When SOCl2 on clean CoSi2(111) with a Si-Co-Si trilayer termination (not dissociated, surface concentration 0.91E14 cm-2) is calculated with r2SCAN+rVV10 (remark: at best metastable, as a reacted form is lower in r2SCAN+rVV10), the shortest S-Co bond length between adsorbate and surface is 2.08 Å, the maximum change in S–Cl bond length upon adsorption is 0.035 Å and the maximum change in S–O bond length upon adsorption is 0.007 Å.
We ran rev-vdW-DF2 on Co(0001) with adsorbed SO2 and no other surface species or termination layer (not dissociated, surface concentration 1.19E14 cm-2) and found that its shortest S-Co bond length between adsorbate and surface is 2.13 Å.